Computed values

r2SCAN run on SnSeS, sheet (remark: doubtful: the cell and its end members may not have kept one structure) finished: ΔE_mix vs. isostructural 2D SnS2 and 2D SnSe2 = 6.624 meV atom⁻¹